Computed values

- bare, unpassivated NiSi(010) (space group No. 62, Pnma setting, b shortest), surface Ni atom (bonded to 5 Si, and to Ga of the adsorbate; 0.1 Å above the adsorbate-free surface's top heavy atom) beside reacted GaMe3 (split into CH3Ga (on Ni and Si) and 2 × CH3 (on Si)), areal coverage of 0.89 per square nanometer: r2SCAN ΔSCF on r2SCAN+rVV10 geometries (remark: its lab check passed, but had no case like this; the thin slab distorts; the surface is metastable, as it has a lower form; its calibration, in a metal, may not carry over; other products may be lower) E_B(Ni 2p3/2) (E_F = 0, calibrated to one experimental line) 853.08 eV
- clean (110)-oriented NiAl surface, surface Ni atom (bonded to 6 Al and 3 Ni, and to N of the adsorbate; 0.1 Å below the adsorbate-free surface's top heavy atom) beside intact adsorbed N2O, areal coverage of 1.08 per square nanometer: PBEsol ΔSCF on r2SCAN+rVV10 geometries (remark: its lab check passed, but had no case like this; at best metastable, as a reacted form is lower) E_B(Ni 2p3/2) (E_F = 0, calibrated to one experimental line) 852.63 eV, Ni 2p3/2 chemical shift referenced to the substrate's own Ni 2p3/2 line -0.24 eV